Simulation summary

Within rVV10, LiRuSb2O6 (space group R3) is found to have a near-Fermi-level density of states (DOS, window half-width ≈ 0.2 eV) of 0.512 states/eV per atom.

W3Fe (space group Cmmm) was studied in r²SCAN+rVV10, where its near-Fermi-level density of states (DOS, window half-width ≈ 0.2 eV) equals 0.508 states/eV per atom, its Fermi-surface average of vF equals 5.974 10⁵ m/s, its spin polarisation of the electronic states near the Fermi level equals 21.05 % and its largest atomic spin magnetic moment equals 2.609 Bohr magnetons.

NbVF6 (space group I4/mmm) (under biaxial strain of +1.5% in the (001) plane) was studied in WC, where its near-Fermi-level density of states (DOS, window half-width ≈ 0.4 eV) equals 0.507 states/eV per atom and its largest atomic spin magnetic moment equals 2.317 Bohr magnetons.

Within rev-vdW-DF2, Pb5Se4Te (space group Immm) is found to have a harmonic average of the effective mass of holes over crystal directions of 0.115 m0.

Cu3Sn (space group I4/mmm) was studied in DFT-HSE06 (remark: without LO-TO splitting), where its ω_max(Γ) equals 194 cm⁻¹.

Within WC, Ti2PdAl3 (space group R-3m) (same cell size and shape as Zr2PdAl3) is found to have a near-Fermi-level density of states (DOS, window half-width ≈ 0.2 eV) of 0.815 states/eV per atom, a spin polarisation of the electronic states near the Fermi level of -7.75 % and a largest atomic spin magnetic moment of 0.577 Bohr magnetons.

Within DFT-PBEsol, Cd2La2Sb2N (space group I4/mmm) is found to have a K0 of 61 GPa.

Within r²SCAN+rVV10, TiMoNi (space group I4mm) is found to have a formation energy per atom of -0.10 eV per atom.

Cs4Au2PBi (space group Amm2) was studied in rMS-RPBEl, where its formation energy per atom equals -0.42 eV per atom.

Within r²SCAN+D3(BJ), Mg2SnGeO6 (space group R3) (remark: doubtful: it includes the strain energy of another functional's geometry) is found to have a formation energy per atom of -2.37 eV per atom.

LaGaSe2 (space group P21) (under biaxial strain of +1% in the (001) plane) was studied in DFT-r2SCAN, where its calculated lowest direct band-gap energy E_dir equals 1.133 eV.

Zr2CuAs4 (space group P-4m2) was studied in DFT-r2SCAN, where its cell parameter a equals 3.766 Å, its unit-cell edge length c equals 9.146 Å, its density ρ equals 6.987 g/cc, its mean NN distance equals 2.594 Å, its minimum distance from Cu to its nearest neighbors equals 2.388 Å and its longest center-to-vertex distance in the Cu coordination polyhedron equals 2.388 Å.